First-principles data

HSE06@PBE run on α-quartz SiO2 [P3_121], +1% equibiaxial strain in (0001) finished: calculated band gap = 7.47 eV; vs lab value: unstrained SiO2 (quartz, P3121): band gap 9.0 eV (approximate)
GGA-PBE run on rhombohedral As3 Lu1 W1 [R-3c] finished: calculated band gap = 0.00 eV